In6S7 (P21/m) by r2SCAN meta-GGA → F_vib(50 K) 30 meV per atom, F_vib(100 K) 25 meV per atom, F_vib(200 K) 3 meV per atom, F_vib(298 K) -29 meV per atom, F_vib(600 K) -171 meV per atom, F_vib(1000 K) -419 meV per atom
gamma-Nb4N3 (I4/mmm) by r2SCAN meta-GGA → F_vib(50 K) 60 meV per atom, F_vib(100 K) 59 meV per atom, F_vib(200 K) 48 meV per atom, F_vib(298 K) 30 meV per atom, F_vib(600 K) -64 meV per atom, F_vib(1000 K) -244 meV per atom
NdOF (Pnma) by r2SCAN meta-GGA → F_vib(50 K) 49 meV per atom, F_vib(100 K) 47 meV per atom, F_vib(200 K) 34 meV per atom, F_vib(298 K) 13 meV per atom, F_vib(600 K) -93 meV per atom, F_vib(1000 K) -291 meV per atom
Ga(SO4)F (P-1) by r2SCAN meta-GGA → F_vib(50 K) 91 meV per atom, F_vib(100 K) 90 meV per atom, F_vib(200 K) 83 meV per atom, F_vib(298 K) 69 meV per atom, F_vib(600 K) -5 meV per atom, F_vib(1000 K) -153 meV per atom
SrHo2S4 (Pnma) by r2SCAN meta-GGA → F_vib(50 K) 32 meV per atom, F_vib(100 K) 28 meV per atom, F_vib(200 K) 10 meV per atom, F_vib(298 K) -20 meV per atom, F_vib(600 K) -152 meV per atom, F_vib(1000 K) -388 meV per atom
CaGaB3O7 (Cmme) by r2SCAN meta-GGA → F_vib(50 K) 108 meV per atom, F_vib(100 K) 107 meV per atom, F_vib(200 K) 103 meV per atom, F_vib(298 K) 93 meV per atom, F_vib(600 K) 37 meV per atom, F_vib(1000 K) -87 meV per atom
Bi2NiO6 (Pnnm) by r²SCAN+U → F_vib(50 K) 61 meV per atom, F_vib(100 K) 59 meV per atom, F_vib(200 K) 49 meV per atom, F_vib(298 K) 32 meV per atom, F_vib(600 K) -59 meV per atom, F_vib(1000 K) -236 meV per atom
Ba2Ta15O32 (R-3) by r2SCAN meta-GGA → F_vib(50 K) 65 meV per atom, F_vib(100 K) 63 meV per atom, F_vib(200 K) 53 meV per atom, F_vib(298 K) 35 meV per atom, F_vib(600 K) -55 meV per atom, F_vib(1000 K) -230 meV per atom
NaClO2·3H2O (P-1) by r²SCAN+rVV10 → F_vib(50 K) 178 meV per atom, F_vib(100 K) 176 meV per atom, F_vib(200 K) 167 meV per atom, F_vib(298 K) 153 meV per atom, F_vib(600 K) 81 meV per atom, F_vib(1000 K) -57 meV per atom
scheelite-type LuVO4 (I41/a) by r2SCAN meta-GGA → F_vib(50 K) 72 meV per atom, F_vib(100 K) 70 meV per atom, F_vib(200 K) 62 meV per atom, F_vib(298 K) 46 meV per atom, F_vib(600 K) -39 meV per atom, F_vib(1000 K) -204 meV per atom
Mg4TeSe2S (P-4m2) by r²SCAN+rVV10 → F_vib(50 K) 36 meV per atom, F_vib(100 K) 32 meV per atom, F_vib(200 K) 14 meV per atom, F_vib(298 K) -14 meV per atom, F_vib(600 K) -143 meV per atom, F_vib(1000 K) -372 meV per atom
orthorhombic CaCl2 (Pnnm) by r²SCAN+rVV10 → F_vib(50 K) 29 meV per atom, F_vib(100 K) 24 meV per atom, F_vib(200 K) 3 meV per atom, F_vib(298 K) -28 meV per atom, F_vib(600 K) -169 meV per atom, F_vib(1000 K) -416 meV per atom
Cu2ZnSnSe3S (P1) by r2SCAN meta-GGA → F_vib(50 K) 28 meV per atom, F_vib(100 K) 23 meV per atom, F_vib(200 K) 1 meV per atom, F_vib(298 K) -32 meV per atom, F_vib(600 K) -176 meV per atom, F_vib(1000 K) -426 meV per atom
Mn3O4 (Pbcm) by r²SCAN+U → F_vib(50 K) 63 meV per atom, F_vib(100 K) 62 meV per atom, F_vib(200 K) 53 meV per atom, F_vib(298 K) 37 meV per atom, F_vib(600 K) -49 meV per atom, F_vib(1000 K) -219 meV per atom
VW3Se8 (P-6m2) by r²SCAN+rVV10 → F_vib(50 K) 35 meV per atom, F_vib(100 K) 32 meV per atom, F_vib(200 K) 16 meV per atom, F_vib(298 K) -11 meV per atom, F_vib(600 K) -136 meV per atom, F_vib(1000 K) -360 meV per atom
TiOBr (Pmmn) by r²SCAN+U+rVV10 → F_vib(50 K) 49 meV per atom, F_vib(100 K) 46 meV per atom, F_vib(200 K) 32 meV per atom, F_vib(298 K) 9 meV per atom, F_vib(600 K) -102 meV per atom, F_vib(1000 K) -306 meV per atom
BaLa2RuO7 (P21/c) by r2SCAN meta-GGA → F_vib(50 K) 54 meV per atom, F_vib(100 K) 51 meV per atom, F_vib(200 K) 38 meV per atom, F_vib(298 K) 17 meV per atom, F_vib(600 K) -86 meV per atom, F_vib(1000 K) -279 meV per atom
TeOF2 (P21) by r²SCAN+rVV10 → F_vib(50 K) 55 meV per atom, F_vib(100 K) 52 meV per atom, F_vib(200 K) 38 meV per atom, F_vib(298 K) 15 meV per atom, F_vib(600 K) -92 meV per atom, F_vib(1000 K) -290 meV per atom
Tm(OH)2Cl (Pnma) by r²SCAN+rVV10 → F_vib(50 K) 139 meV per atom, F_vib(100 K) 138 meV per atom, F_vib(200 K) 129 meV per atom, F_vib(298 K) 114 meV per atom, F_vib(600 K) 37 meV per atom, F_vib(1000 K) -114 meV per atom
LaAuIn (P-62m) by r2SCAN meta-GGA → F_vib(50 K) 15 meV per atom, F_vib(100 K) 7 meV per atom, F_vib(200 K) -24 meV per atom, F_vib(298 K) -67 meV per atom, F_vib(600 K) -245 meV per atom, F_vib(1000 K) -541 meV per atom
Li4Sr3Si2N6 (C2/m) by r2SCAN meta-GGA → F_vib(50 K) 75 meV per atom, F_vib(100 K) 73 meV per atom, F_vib(200 K) 65 meV per atom, F_vib(298 K) 51 meV per atom, F_vib(600 K) -29 meV per atom, F_vib(1000 K) -188 meV per atom
CaZn2TeO6 (R3) by r2SCAN meta-GGA → F_vib(50 K) 65 meV per atom, F_vib(100 K) 63 meV per atom, F_vib(200 K) 53 meV per atom, F_vib(298 K) 35 meV per atom, F_vib(600 K) -55 meV per atom, F_vib(1000 K) -230 meV per atom
HfFeSi (Pnma) by r2SCAN meta-GGA → F_vib(50 K) 43 meV per atom, F_vib(100 K) 40 meV per atom, F_vib(200 K) 27 meV per atom, F_vib(298 K) 4 meV per atom, F_vib(600 K) -109 meV per atom, F_vib(1000 K) -315 meV per atom
CaMg2AsP (P3m1) by r2SCAN meta-GGA → F_vib(50 K) 39 meV per atom, F_vib(100 K) 37 meV per atom, F_vib(200 K) 23 meV per atom, F_vib(298 K) -1 meV per atom, F_vib(600 K) -116 meV per atom, F_vib(1000 K) -328 meV per atom